Computed values

Compound & Case & Functional & Remark & Result \\
\hline
free-standing monolayer 1H-MoS$_2$ with a 21.8°, S-S-bonded 5-7 tilt boundary and one adsorbed Ga atom & - & rev-vdW-DF2 on r2SCAN+rVV10 geometries & not checked against measurements; assumes that the spin changes freely & cross-layer diffusion barrier starting at the landing site 1.36 eV \\
α-cristobalite SiO2(101) with 4.9 single silanols per nm² & band of the O-H stretch of hydrogen-bonded OH bonded to Si (the higher in wavenumber of 2 such; one mode per cell) at the reacting site after the step O-H* + SiMe2(NMe2)2 → O-SiMe2(NMe2)* + HNMe2, 1.6 nm² cell & rev-vdW-DF2 & the product may have lower forms & mean bond length ⟨r⟩ of the stretching bonds 0.989 angstrom \\
am-Al$_2$O$_3$ with a surface OH concentration of 7.2 per nm² & Cl atom (no bond to the surface; accepting 3 H bonds from O) of reacted SiMeCl3 (split into CH3Cl2Si (on O) and Cl (with no bond to the surface)), coverage 0.90 × 10¹⁴ cm⁻² & HSE06 ΔSCF on r2SCAN+rVV10 geometries & not checked against measurements; one small patch, and a learned potential made the glass; the surface is metastable, as it has a lower form; other products may be lower & core-level Cl 2p3/2 binding-energy shift (relative to Cl bonded to Si in gaseous SiMeCl3) -3.23 eV \\
isolated neutral Te–Bi diatomic system & lowest-energy state found, classical scattering from the repulsive branch, Te incident on Bi at rest, as a function of laboratory energy & scalar-relativistic r2SCAN & not checked against measurements & cross-section for nuclear stopping at an energy of 161 eV 474 eV Å²; cross-section for nuclear stopping at an energy of 483 eV 929 eV Å²; cross-section for nuclear stopping at an energy of 1611 eV 1800 eV Å²; cross-section for nuclear stopping at an energy of 4832 eV 3000 eV Å² \\
Si(111) covered by 1 ML H (one per top Si atom) & etch step (*Si)SiF3 + HF(g) → *SiH + SiF4(g) (HF breaking the last Si-Si back bond; once the site has reacted with 2 HF), 1.15 nm² surface cell & transition-state theory on rev-vdW-DF2//r2SCAN+rVV10 & r2SCAN+rVV10 missed its lab check on barriers & log10 of the pseudo-first-order rate constant in s⁻¹ per free site, from the gas at 1 Torr and 25 °C -18.9; log10 of the pseudo-first-order rate constant in s⁻¹ per free site, from the gas at 1 Torr and 250 °C -9.7; log10 of the pseudo-first-order rate constant in s⁻¹ per free site, from the gas at 1 Torr and 600 °C -4.7; log10 of the unimolecular rate constant in s⁻¹ at 25 °C, adsorbed state to transition state -12.8; log10 of the unimolecular rate constant in s⁻¹ at 250 °C, adsorbed state to transition state -2.4 \\
[ZrF$_2$(OH)$_2$(H$_2$O)$_2$] (solvent: water) & geometry: distorted octahedral, multiplicity: 1 & ωB97M-V/SMD//B3LYP-D4 with no outer waters & - & IAO net charge q(Zr) 1.79 e; ⟨q$_{IAO}$⟩ of the F ligands -0.61 e; average intrinsic atomic orbital (IAO) charge per coordinated water molecule 0.17 e; mean IAO partial charge on the OH ligands -0.45 e; highest IAO charge on any H atom 0.438 e \\
Pca2₁ HfO$_2$ with 3.12% Ba on cation sites, compensated by vacancies on 1.56% of O sites & 0% biaxially strained (001) film, disorder represented by a single Hf$_{31}$BaO$_{63}$ SQS, concerted polarization flip, polar and spacer layers exchanging roles & DFT (LDA) & not checked against measurements & polarization switching barrier 65.9 meV per formula unit; energy offset of the reversed-polarization state from the starting state, without dopant migration 31.4 meV per formula unit; ferroelectric polarization P$_s$ along c, half of the total reversal 2P_s 52.2 μC/cm2 \\
the gas-phase dissociative ionization e⁻ + CrO2F → CrOF⁺ + O + 2 e⁻ & - & B2GP-PLYP-D3(BJ)//ωB97X-D3(BJ) & not checked against measurements; spin-contaminated & thermochemical onset at 0 K 13.17 eV \\
InGaZnO$_4$ in the amorphous phase & O atom (bonded to 1 Ga and 2 Zn; to 1 Ga and 3 Zn without the defect; 2.81 Å from the defect) at an O vacancy holding two H (charge 0; as two H on metals; the missing O was bonded to 3 In and 1 Zn; nearest metals In at 2.1 Å, In at 2.3 Å, Zn at 2.3 Å, In at 2.4 Å and Zn at 2.9 Å) & LAK on r2SCAN geometries & such values missed their lab check; a learned potential made the glass; includes a lasting rearrangement of the glass & electric quadrupole coupling constant C_Q of the O-17 nucleus 3.94 MHz \\
initially bare Si0.5Ge0.5(100), with buckled dimers (p(2×2)), after adsorbing 8.2 Br per nm² & removal of one surface atom as SiBr3(g), 1.23 nm² cell & rev-vdW-DF2//r2SCAN+rVV10 & not checked against measurements; a rebuilt layer, which a real surface needn't reach; an upper bound; one random arrangement of the alloy & energy of removal at the most favourable site found, using surface ligands where any are needed 2.08 eV \\
reaction CH$_2$CH* → CH$_2$* + CH* on Si-terminated MnP-type RhSi(011) (axes b < a < c) & - & harmonic transition-state theory on RPBE//rev-vdW-DF2 & - & log10(k$_f$/s⁻¹) at 200 °C -8.1; log10(k$_f$/s⁻¹) at 300 °C -4.7; log10(k$_f$/s⁻¹) at 400 °C -2.3; log10(k$_{rev}$/s⁻¹) at 300 °C, per site at unit coverages 6.1 \\
W substituting for Ru at the Σ3 (112)[1-10] symmetric tilt grain boundary in CsCl-type RuAl & 2.29 solute atoms per nm² & r2SCAN + Landauer transport & this method missed its lab check on pure metals' clean boundaries; may not be converged & Δγ$_{GB}$ (specific resistance change from the clean GB) 0.345 fΩ m²; area-normalized resistance 1.00 fΩ m²; average electron reflection coefficient 57.8 %; Landauer G/A 0.5774 ×10¹⁵ S/m² \\
clean TiSi$_2$(001) with the C54 structure & reaction MoCl5 → MoCl3* + Cl* + Cl* (in which further bonds part too), 1.57 nm² supercell & RPBE//r2SCAN+rVV10 & not checked against measurements; other bonds change too; the slab has a lower form & reaction energy before product desorption, relative to the separated reactants -5.79 eV \\
gaseous TaHF3 & name: trifluorohydridotantalum & ωB97M-V//ωB97X-D3(BJ) & not checked against measurements & IP_vert 8.56 eV; adiabatic ionization energy 7.68 eV; vertical electron affinity EA_v 0.49 eV; adiabatic electron affinity EA_ad 1.24 eV; vertical detachment energy of the anion 2.07 eV \\
the gas-phase dissociative electron attachment e⁻ + SnCl3(StBu) → SnCl2(StBu)⁻ + Cl & - & PBE0-D3(BJ)//ωB97X-D3(BJ) & not checked against measurements & thermochemical onset at 0 K 0.08 eV \\
gas-phase reaction Hf(CH3O)3Cp + cyclo[NHSiH2NHSiH2] → Hf(cyclo[NSiH2NHSiH2])(CH3O)3 + CpH & second reactant: a molecular model of a silazane ring of two Si; surface modeled: silicon nitride & ωB97M-V//ωB97X-D3(BJ) & not checked against measurements; a structure keeps a stray imaginary mode & enthalpy of activation at 298 K (singlet pathway, from separated reactants) 96.1 kJ/mol \\